DFT results

compound; space group; case; method; result
ZnSn2O5; Cmcm; Rh_Sn; the study of a defect (r2SCAN, against HSE06's band edges); "defect's formation energy in mid-gap, under the growth that favours it 0.82 eV; defect's formation energy in mid-gap on its cheapest site, under the growth that favours it 0.82 eV"
LiLaW2O8; P-1; -; r2SCAN meta-GGA; bulk modulus 78 GPa